Computed values

| Crystal | Space group | Functional | Remark | Mixing enthalpy with respect to Fm-3m Mg2Si and Fm-3m Ca2Si [meV atom⁻¹] |
|---|---|---|---|---|
| CaMgSi | F-43m, No. 216 | PBEsol | doubtful: it includes the strain energy of another functional's geometry | -58.57 |